In-Zn-O in the amorphous phase (In:Zn at. ratio 5:1), O atom (bonded to 3 In and 1 Zn; 2.96 Å from the defect) at an O vacancy with one H 2.8 Å away (charge -1; as H on metal; the missing O was bonded to 3 In; the metals nearest to the vacant site are In at 1.5 Å, In at 1.9 Å, In at 2.3 Å, In at 2.8 Å and In at 3.4 Å) by HSE06 on r²SCAN geometries (remark: such values missed their lab check; a learned potential made the glass; metals trap two of the electrons, and in HSE06 such forms are almost never as stable as charge +1) => C_Q(¹⁷O) -3.13 MHz
amorphous In₂O₃ (a-In₂O₃), O atom (bonded to 4 In; 2.60 Å from the defect) at an O vacancy holding one H (charge +1; as H on metal; the missing O was bonded to 4 In; nearest metals In at 2.0 Å, In at 2.1 Å, In at 2.2 Å, In at 2.9 Å and In at 3.5 Å) by r2SCAN meta-GGA (remark: such values missed their lab check; a learned potential made the glass; the sign means little, as η is near 1) => C_Q(¹⁷O) -2.22 MHz, η_Q 0.96
amorphous Ga2O3, O atom (bonded to 3 Ga; 3.20 Å from the defect) at an O vacancy (charge 0; the missing O was bonded to 3 Ga; nearest metals Ga at 1.4 Å, Ga at 1.7 Å, Ga at 2.3 Å, Ga at 3.0 Å and Ga at 3.6 Å) by r2SCAN meta-GGA (remark: such values missed their lab check; a learned potential made the glass) => C_Q(¹⁷O) 5.04 MHz, η_Q 0.50
Ga-Zn-O in the amorphous phase (Ga:Zn at. ratio 1:2), O atom (bonded to 1 Ga and 2 Zn; 3.93 Å from the defect) at interstitial H (charge +1; as a hydroxyl; nearest metals Zn at 2.3 Å, Zn at 2.4 Å, Ga at 2.5 Å, Zn at 2.5 Å and Zn at 2.5 Å) by HSE06 on r²SCAN geometries (remark: such values missed their lab check; a learned potential made the glass) => C_Q(¹⁷O) -4.37 MHz
In-Ga-O in the amorphous phase (In:Ga at. ratio 1:1), O atom (bonded to 1 In and 2 Ga; 3.29 Å from the defect) at interstitial H (charge -1; as H on metal; nearest metals In at 1.8 Å, Ga at 2.9 Å, Ga at 3.0 Å, Ga at 3.2 Å and Ga at 3.3 Å) by HSE06 on r²SCAN geometries (remark: such values missed their lab check; a learned potential made the glass; usually not the lowest form at this charge; the sign means little, as η is near 1) => C_Q(¹⁷O) -3.33 MHz
a-InGaZnO₄ obtained at a quenching rate of 3 K ps⁻¹, O atom (bonded to 2 In and 2 Ga; 3.01 Å from the defect) at interstitial H (charge -1; as a hydroxyl; nearest metals Ga at 2.4 Å, Zn at 2.4 Å, In at 2.5 Å, In at 2.8 Å and Ga at 3.3 Å) by r2SCAN meta-GGA (remark: such values missed their lab check; a learned potential made the glass; it may ionize in a larger cell; metals trap two of the electrons, and in HSE06 such forms are almost never as stable as charge +1; includes a lasting rearrangement of the glass) => C_Q(¹⁷O) 2.67 MHz, η_Q 0.70
In-Ga-O in the amorphous phase (In:Ga at. ratio 2:1), O atom (bonded to 2 In and 1 Ga; 3.05 Å from the defect) at interstitial H (charge -1; as H on metal; nearest metals In at 1.9 Å, In at 1.9 Å, Ga at 2.3 Å, In at 3.2 Å and Ga at 3.3 Å) by LAK on r²SCAN geometries (remark: such values missed their lab check; a learned potential made the glass; usually not the lowest form at this charge) => C_Q(¹⁷O) 3.75 MHz
amorphous In-Ga-Zn oxide (In:Ga:Zn = 1:4:1), O atom (bonded to 2 In, 1 Ga and 1 Zn; to 1 In, 1 Ga and 1 Zn without the defect; 3.95 Å from the defect) at interstitial H (charge -1; as H on metal; nearest metals Ga at 1.7 Å, Ga at 1.8 Å, Ga at 2.6 Å, Zn at 2.7 Å and In at 3.1 Å) by HSE06 on r²SCAN geometries (remark: such values missed their lab check; a learned potential made the glass; usually not the lowest form at this charge) => C_Q(¹⁷O) 2.60 MHz
a-InGaZnO (In:Ga:Zn = 1:2:1), O atom (bonded to 1 In and 3 Zn; 3.22 Å from the defect) at an O vacancy holding one H (charge -1; as H on metal; the missing O was bonded to 2 In, 1 Ga and 1 Zn; nearest metals Zn at 1.9 Å, In at 2.3 Å, In at 2.3 Å, Ga at 2.5 Å and In at 3.4 Å) by LAK on r²SCAN geometries (remark: such values missed their lab check; a learned potential made the glass; it may ionize in a larger cell; metals trap two of the electrons, and in HSE06 such forms are almost never as stable as charge +1) => C_Q(¹⁷O) 1.99 MHz
In-Zn-O in the amorphous phase (In:Zn at. ratio 1:1), O atom (bonded to 2 In and 2 Zn; 2.75 Å from the defect) at an O vacancy (charge +2; the missing O was bonded to 2 In and 2 Zn; nearest metals In at 2.2 Å, Zn at 2.3 Å, Zn at 2.5 Å, In at 2.7 Å and Zn at 2.9 Å) by HSE06 on r²SCAN geometries (remark: such values missed their lab check; a learned potential made the glass; includes a lasting rearrangement of the glass) => C_Q(¹⁷O) 3.53 MHz
In-Ga-O in the amorphous phase (In:Ga at. ratio 1:2), O atom (bonded to 3 In at 2.08 to 2.15 Å), undefected host, quenched structure no. 3 by LAK on r²SCAN geometries (remark: such values missed their lab check; a learned potential made the glass) => C_Q(¹⁷O) 4.65 MHz
amorphous Ga-Zn oxide (Ga:Zn = 1:1), O atom (bonded to 1 Ga and 3 Zn at 1.91 to 2.04 Å), defect-free, quenched sample 3 by r²SCAN with semicore states (remark: such values missed their lab check; a learned potential made the glass) => C_Q(¹⁷O) -1.97 MHz
amorphous In-Ga-Zn oxide (In:Ga:Zn = 1:3:6), O atom (bonded to 1 In, 1 Ga and 2 Zn; 3.95 Å from the defect) at interstitial H (charge +1; as a hydroxyl; nearest metals Zn at 2.4 Å, Zn at 2.4 Å, Zn at 2.6 Å, Ga at 2.8 Å and Zn at 2.8 Å) by r2SCAN meta-GGA (remark: such values missed their lab check; a learned potential made the glass; includes a lasting rearrangement of the glass) => C_Q(¹⁷O) -4.37 MHz, η_Q 0.86
a-InGaZnO (In:Ga:Zn = 2:1:3), O atom (bonded to 1 Ga and 3 Zn; 2.59 Å from the defect) at an O vacancy holding one H (charge -1; as H on metal; the missing O was bonded to 1 In and 2 Zn; nearest metals Zn at 1.2 Å, In at 1.8 Å, Zn at 2.0 Å, Zn at 3.2 Å and Zn at 3.3 Å) by HSE06 on r²SCAN geometries (remark: such values missed their lab check; a learned potential made the glass; it may ionize in a larger cell; metals trap two of the electrons, and in HSE06 such forms are almost never as stable as charge +1) => C_Q(¹⁷O) -2.39 MHz
In-Zn-O in the amorphous phase (In:Zn at. ratio 1:2), O atom (bonded to 1 In and 3 Zn; 3.27 Å from the defect) at an O vacancy (charge +2; the missing O was bonded to 2 In and 2 Zn; nearest metals In at 2.4 Å, Zn at 2.5 Å, Zn at 2.7 Å, In at 2.8 Å and Zn at 2.9 Å) by LAK on r²SCAN geometries (remark: such values missed their lab check; a learned potential made the glass; includes a lasting rearrangement of the glass) => C_Q(¹⁷O) 2.18 MHz
a-InGaZnO (In:Ga:Zn = 3:2:1), O atom (bonded to 1 In, 1 Ga and 1 Zn; 3.23 Å from the defect) at interstitial H (charge -1; as a hydroxyl; nearest metals Ga at 2.3 Å, Ga at 2.6 Å, Zn at 2.6 Å, Ga at 2.7 Å and In at 2.9 Å) by HSE06 on r²SCAN geometries (remark: such values missed their lab check; a learned potential made the glass; it may ionize in a larger cell; metals trap two of the electrons, and in HSE06 such forms are almost never as stable as charge +1) => C_Q(¹⁷O) -4.05 MHz
a-InGaZnO (In:Ga:Zn = 2:3:1), O atom (bonded to 2 Ga and 1 Zn; 3.26 Å from the defect) at an O vacancy holding two H (charge +2; as one H on metal and a hydroxyl; the missing O was bonded to 2 In and 1 Ga; nearest metals Ga at 1.8 Å, In at 2.1 Å, In at 2.5 Å, Ga at 2.9 Å and Zn at 3.1 Å) by r2SCAN meta-GGA (remark: such values missed their lab check; a learned potential made the glass) => C_Q(¹⁷O) 5.65 MHz, η_Q 0.31
Ga-Zn-O in the amorphous phase (Ga:Zn at. ratio 2:1), O atom (bonded to 2 Ga and 2 Zn; 2.73 Å from the defect) at an O vacancy holding one H (charge +1; as H on metal; the missing O was bonded to 2 Ga and 1 Zn; nearest metals Ga at 1.6 Å, Zn at 1.9 Å, Ga at 2.1 Å, Zn at 3.4 Å and Zn at 3.7 Å) by HSE06 on r²SCAN geometries (remark: such values missed their lab check; a learned potential made the glass) => C_Q(¹⁷O) 5.74 MHz
In-Zn-O in the amorphous phase (In:Zn at. ratio 1:3), O atom (bonded to 2 In and 2 Zn; 3.84 Å from the defect) at an O vacancy holding one H (charge +1; as H on metal; the missing O was bonded to 3 In and 1 Zn; nearest metals In at 2.0 Å, In at 2.3 Å, Zn at 2.6 Å, In at 2.7 Å and In at 3.6 Å) by LAK on r²SCAN geometries (remark: such values missed their lab check; a learned potential made the glass) => C_Q(¹⁷O) 1.66 MHz
Ga-Zn-O in the amorphous phase (Ga:Zn at. ratio 5:1), O atom (bonded to 2 Ga and 1 Zn; 3.19 Å from the defect) at interstitial H (charge -1; as H on metal; nearest metals Zn at 1.6 Å, Ga at 1.7 Å, Ga at 3.0 Å, Ga at 3.1 Å and Ga at 3.6 Å) by HSE06 on r²SCAN geometries (remark: such values missed their lab check; a learned potential made the glass; usually not the lowest form at this charge) => C_Q(¹⁷O) 6.10 MHz
amorphous In-Ga-Zn oxide (In:Ga:Zn = 1:3:2), O atom (bonded to 1 In and 2 Zn; 3.12 Å from the defect) at an O vacancy with one H 2.2 Å away (charge -1; as H on metal; the missing O was bonded to 3 Ga; the metals nearest to the vacant site are Ga at 1.6 Å, Ga at 1.6 Å, Ga at 2.5 Å, Ga at 3.2 Å and Ga at 3.3 Å) by HSE06 on r²SCAN geometries (remark: such values missed their lab check; a learned potential made the glass; metals trap two of the electrons, and in HSE06 such forms are almost never as stable as charge +1) => C_Q(¹⁷O) 3.75 MHz
a-InGaZnO (In:Ga:Zn = 1:1:4), O atom (bonded to 1 In and 2 Ga at 1.83 to 2.18 Å), undefected host, quenched structure no. 6 by LAK on r²SCAN geometries (remark: such values missed their lab check; a learned potential made the glass) => C_Q(¹⁷O) 3.99 MHz
a-InGaZnO (In:Ga:Zn = 3:1:1), O atom (of a hydroxyl; neighbours In at 2.17 Å (which has 6 O), In at 2.23 Å (5 O); H at 0.986 Å; 0.99 Å from the defect) at interstitial H (charge -1; as a hydroxyl; nearest metals In at 2.7 Å, In at 2.7 Å, In at 2.7 Å, In at 2.8 Å and Ga at 3.1 Å) by LAK on r²SCAN geometries (remark: such values missed their lab check; a learned potential made the glass; metals trap two of the electrons, and in HSE06 such forms are almost never as stable as charge +1; includes a lasting rearrangement of the glass) => C_Q(¹⁷O) -5.53 MHz, η_Q 0.78
In-Ga-O in the amorphous phase (In:Ga at. ratio 1:5), O atom (bonded to 3 Ga at 1.82 to 1.92 Å), undefected host, quenched structure no. 7 by LAK on r²SCAN geometries (remark: such values missed their lab check; a learned potential made the glass) => C_Q(¹⁷O) 4.51 MHz
amorphous In-Ga-Zn oxide (In:Ga:Zn = 10:1:1), O atom (bonded to 3 In and 1 Zn; 2.71 Å from the defect) at an O vacancy holding one H (charge -1; as H on metal; the missing O was bonded to 4 In; nearest metals In at 1.7 Å, In at 1.9 Å, In at 2.6 Å, In at 2.6 Å and In at 4.0 Å) by HSE06 on r²SCAN geometries (remark: such values missed their lab check; a learned potential made the glass; it may ionize in a larger cell; metals trap two of the electrons, and in HSE06 such forms are almost never as stable as charge +1) => C_Q(¹⁷O) 4.87 MHz
amorphous In-Zn oxide (In:Zn = 1:5), O atom (of a hydroxyl; neighbours Zn at 1.93 Å (which has 4 O), Zn at 1.93 Å (4 O); H at 1.022 Å; 1.02 Å from the defect) at interstitial H (charge -1; as a hydroxyl; nearest metals Zn at 2.4 Å, Zn at 2.6 Å, Zn at 2.7 Å, Zn at 2.9 Å and Zn at 3.0 Å) by r2SCAN meta-GGA (remark: such values missed their lab check; a learned potential made the glass; it may ionize in a larger cell; metals trap two of the electrons, and in HSE06 such forms are almost never as stable as charge +1) => C_Q(¹⁷O) -4.30 MHz, η_Q 0.88
In-Zn-O in the amorphous phase (In:Zn at. ratio 2:1), O atom (bonded to 3 In and 1 Zn; 2.87 Å from the defect) at an O vacancy (charge 0; the missing O was bonded to 4 In; nearest metals In at 2.0 Å, In at 2.0 Å, In at 2.5 Å, In at 2.6 Å and In at 3.3 Å) by r2SCAN meta-GGA (remark: such values missed their lab check; a learned potential made the glass; it may ionize in a larger cell; includes a lasting rearrangement of the glass) => C_Q(¹⁷O) 2.84 MHz, η_Q 0.05
In-Ga-O in the amorphous phase (In:Ga at. ratio 3:1), O atom (bonded to 2 In and 2 Ga; 3.32 Å from the defect) at interstitial H (charge -1; as H on metal; nearest metals In at 1.9 Å, In at 1.9 Å, In at 2.4 Å, In at 3.1 Å and In at 3.2 Å) by r2SCAN meta-GGA (remark: such values missed their lab check; a learned potential made the glass; usually not the lowest form at this charge) => C_Q(¹⁷O) -3.33 MHz, η_Q 0.54
a-InGaZnO (In:Ga:Zn = 1:1:2), O atom (bonded to 1 In, 1 Ga and 1 Zn; 3.04 Å from the defect) at interstitial H (charge -1; as a hydroxyl; nearest metals Ga at 2.3 Å, Ga at 2.4 Å, In at 2.8 Å, In at 2.8 Å and Zn at 2.9 Å) by LAK on r²SCAN geometries (remark: such values missed their lab check; a learned potential made the glass; it may ionize in a larger cell; metals trap two of the electrons, and in HSE06 such forms are almost never as stable as charge +1; includes a lasting rearrangement of the glass) => C_Q(¹⁷O) 5.29 MHz
a-InGaZnO (In:Ga:Zn = 4:1:1), O atom (bonded to 2 In and 1 Ga; 3.10 Å from the defect) at an O vacancy (charge 0; the missing O was bonded to 3 In and 1 Zn; nearest metals In at 1.9 Å, In at 2.2 Å, Zn at 2.5 Å, In at 2.6 Å and Ga at 3.2 Å) by HSE06 on r²SCAN geometries (remark: such values missed their lab check; a learned potential made the glass) => C_Q(¹⁷O) 3.86 MHz